Computed values

optB88-vdW run on InPS (space group C2/m) (remark: doubtful) finished: hole eff. mass (directional harmonic avg.) = 0.950 m_0
SG4 run on Zn4SeTe2S (space group Cm), +0.8% strain applied along the [001] axis finished: hole eff. mass (directional harmonic avg.) = 0.255 m_0, energy relative to the unstrained structure = 0.287 meV per atom, uniaxial tensile stress (negative in compression) = 0.545 GPa
r²SCAN run on ScCsTe2O8 (space group P-3m1) (remark: doubtful) finished: hole eff. mass (directional harmonic avg.) = 2.909 m_0
rVV10 run on Ga7AlS8 (space group P3m1), -1% biaxial strain in the (0001) plane finished: hole eff. mass (directional harmonic avg.) = 0.437 m_0, energy relative to the unstrained structure = 1.851 meV per atom, mean in-plane stress σ∥ (positive = tensile) = -1.349 GPa
SCAN run on SrAg2GeS4 (space group Pmn21), +3% biaxial strain in the (100) plane finished: hole eff. mass (directional harmonic avg.) = 1.400 m_0
PBEsol run on BaSrGe4O6 (space group Amm2) finished: hole eff. mass (directional harmonic avg.) = 0.415 m_0
GLLB-SC run on NaNbWO6 (space group P-42_1m), biaxial ε∥ = -0.5%, (001) plane finished: hole eff. mass (directional harmonic avg.) = 4.911 m_0
revTPSS run on Pb3Ti2SnO9 (space group Cm) finished: hole eff. mass (directional harmonic avg.) = 0.617 m_0